Computed values

r2SCAN run on Sr3Ag2Te2 in R-3m finished: formation energy = -1.26 eV atom⁻¹
r2SCAN run on chalcopyrite AgGaSe₂ in I4̄2d finished: formation energy = -0.54 eV atom⁻¹ [experiment: formation enthalpy = -239.4 kJ/mol, or -0.6203 eV/atom (298 K, EMF)]
r2SCAN run on CsInTe₃Zn in Pmn2₁ finished: formation energy = -0.71 eV atom⁻¹
r2SCAN run on HTc₂ in P3̄1m finished: formation energy = -0.07 eV atom⁻¹
r2SCAN run on HfRe₂Ti in Fm3̄m finished: formation energy = -0.34 eV atom⁻¹
r2SCAN run on LaZn2Tl2 in I4/mmm finished: formation energy = -0.31 eV atom⁻¹
r2SCAN+rVV10 run on CdHfSe₄Tl₂ in C2/c finished: formation energy = -0.93 eV atom⁻¹
r2SCAN+rVV10 run on NbPS in Immm finished: formation energy = -1.00 eV atom⁻¹
PBE run on CaMgFeH6 in F-43m finished: formation energy = -0.40 eV atom⁻¹
r2SCAN+rVV10 run on I₄In₄SnTe in I4 finished: formation energy = -0.39 eV atom⁻¹
r2SCAN run on O3-NaRhO2 in R-3m finished: formation energy = -1.34 eV atom⁻¹
r2SCAN+rVV10 run on GeLa in Cmcm finished: formation energy = -0.94 eV atom⁻¹
r2SCAN run on PuNi3-type Ir₃Y finished: formation energy = -0.64 eV atom⁻¹
r2SCAN+rVV10 run on Bi₂Mg₂Rb in I4/mmm finished: formation energy = -0.46 eV atom⁻¹
r2SCAN+rVV10 run on Ca₂LaP₂ in P3̄m1 finished: formation energy = -1.32 eV atom⁻¹
r2SCAN+rVV10 run on Ba₃I₈Tl₂ in C2 finished: formation energy = -1.64 eV atom⁻¹